Computed values

Compound; Symmetry; System; Method; Result; measured
Li2InSn; Fm-3m; -; GGA-PBEsol; lowest zone-center optical phonon frequency (negative if imaginary) 80.24 1/cm; -
ordered Hf₀.₂₅Zr₀.₇₅O₂; P4̄2m; -3% biaxial strain in the (110) plane; GGA-PBEsol; "lowest zone-center optical phonon frequency (negative if imaginary) -104.0 1/cm; mean electronic dielectric constant ε∞ 5.545; mean long-wavelength refractive index 2.355"; -
TiO₂; P3₁21; on the lattice of SnO2; GGA-PBEsol; "lowest zone-center optical phonon frequency (negative if imaginary) 96.00 1/cm; mean electronic dielectric constant ε∞ 3.982; mean long-wavelength refractive index 1.996; extraordinary minus ordinary refractive index 0.141"; "unstrained TiO2 (anatase, I41/amd): refractive index 2.55 (in air); unstrained TiO2 (rutile, P42/mnm): electronic permittivity 7.37 (weighted mean over directions), size of the birefringence 0.287 (mean value)"
hexagonal-diamond Ge; P63/mmc; -; GFN1-xTB (tight binding); lowest zone-center optical phonon frequency (negative if imaginary) 48.37 1/cm; -